{"formula": "IrGe", "sg": "Pnma", "case": "on the lattice of IrSi", "xc": "LDA", "density of states N(E) averaged over approximately EF ± 0.2 eV [states/eV per atom]": 0.454}
{"formula": "Pd5Al", "sg": "C2/m, #12", "xc": "optB86b-vdW", "density of states N(E) averaged over approximately EF ± 0.2 eV [states/eV per atom]": 0.824}